HSE06 on r2SCAN geometries run on a-InGaZnO4 obtained at a quenching rate of 3 K ps⁻¹, O atom (bonded to 1 In and 2 Ga; to 1 In, 2 Ga and 1 Zn without the defect; 2.75 Å from the defect) at interstitial H (charge +1; as a hydroxyl; nearest metals Ga at 2.3 Å, Ga at 2.7 Å, In at 2.8 Å, Zn at 2.9 Å and In at 3.0 Å) (remark: such values missed their lab check; a learned potential made the glass; includes a lasting rearrangement of the glass; the sign means little, as η is near 1) finished: ¹⁷O QCC (C_Q) = 4.51 MHz